Computed values

Formula & Space group & Case & Functional & Remark & Result \\
\hline
GaAs & F-43m & Ga on As's site at the perfect screw dislocation, Burgers vector 1/2⟨110⟩, line along ⟨110⟩, core structure: glide set, reconstructed with a double period, one defect per 16.0 Å of line & r²SCAN & this method missed its lab check in Si & binding energy to the dislocation (positive if they attract, Fermi level at mid-gap, charge 0 at the core and -1 in the bulk) 1.32 eV; binding energy to the dislocation (positive if they attract, charge 0) 1.59 eV; binding energy to the dislocation (positive if they attract, charge -1) 1.32 eV; binding energy to the dislocation (positive if they attract, charge -2) 1.13 eV \\
W & Im-3m & Mn on W's site at the 1/2⟨111⟩ screw dislocation, Burgers vector 1/2⟨111⟩, line along ⟨111⟩, one defect per 8.2 Å of line & RPBE on PBEsol geometries & the same calculation in r2SCAN missed its lab check & binding energy to the dislocation (positive if they attract) 0.46 eV \\
AlN (aluminum nitride) & P6_3mc & indium on the aluminum sublattice at a threading mixed dislocation with b = 1/3⟨11-23⟩, b = 1/3⟨11-23⟩, line direction [0001], slip plane (1-100), lowest-energy core found, one defect every 10.0 Å along the line & HSE06 on r2SCAN geometries & the same calculation in r2SCAN missed its lab check in Si; may not be converged with the cell's size & binding energy to the dislocation (positive if they attract, charge 0) 1.47 eV \\
Cu (copper) & Fm-3m & nickel replacing copper at the pure edge (1/2)⟨110⟩ dislocation, 1/2⟨110⟩(111) slip system, dislocation line along ⟨112⟩, one defect every 8.7 Å along the dislocation & PBEsol & the same calculation in r2SCAN missed its lab check & binding energy to the dislocation (positive if they attract) 0.03 eV \\
Ir (iridium) & Fm-3m & Pd_Ir at the 60° 1/2⟨110⟩ dislocation, 1/2⟨110⟩(111) slip system, dislocation line along ⟨110⟩, one defect every 8.1 Å along the dislocation & RPBE on PBEsol geometries & the same calculation in r2SCAN missed its lab check in other metals & binding energy to the dislocation (positive if they attract) 0.43 eV \\
Rh (rhodium) & Fm-3m & Ag_Rh at the 60° 1/2⟨110⟩ dislocation, 1/2⟨110⟩(111) slip system, dislocation line along ⟨110⟩, one defect every 8.0 Å along the dislocation & r2SCAN on PBEsol geometries & this method missed its lab check in other metals & binding energy to the dislocation (positive if they attract) 0.54 eV \\
Si (silicon) & Fd-3m & substitutional Ni on the Si site at the 30° Shockley partial dislocation, Burgers vector 1/6⟨112⟩, line along ⟨110⟩, glide plane (111), core structure: glide set, with its core atoms paired along the line, one defect per 15.4 Å of line & HSE06 on r2SCAN geometries & the same calculation in r2SCAN missed its lab check & binding energy to the dislocation (positive if they attract, Fermi level 0.16 eV above the valence band) 1.18 eV; binding energy to the dislocation (positive if they attract, Fermi level 1.11 eV above the valence band) 1.30 eV \\
Ge (germanium) & Fd-3m & V_Ge at the 90° perfect (Lomer) dislocation, Burgers vector 1/2⟨110⟩, line along ⟨110⟩, glide plane (001), core structure: 5/7 ring, one defect per 16.1 Å of line & dielectric-dependent r2SCAN hybrid on r2SCAN geometries & the same calculation in r2SCAN missed its lab check in Si; an electronic state is unsure; the crystal between the cell's cores is strongly sheared & binding energy to the dislocation (positive if they attract, charge 0) 1.38 eV \\